Computed values

Q: What does r²SCAN molecular dynamics give for the recoil ejection of H from the surface of Si(110), with one H on each top Si atom, then modified (added H: 4.8 per nm²) (kick along the outward normal to the H atom, which has 1 H-Si bond to the surface and is outermost, 1.25 nm² cell at 0 K, one trajectory after a recoil of 4.049 eV)?
A: The sphere-integrated magnetic moment on the H after 2.03 fs is 0.00 μ_B, the sphere-integrated magnetic moment on the H after 4.65 fs is 0.00 μ_B, the sphere-integrated magnetic moment on the H after 8.5 fs is 0.32 μ_B and the sphere-integrated magnetic moment on the H after 13.92 fs is 0.35 μ_B.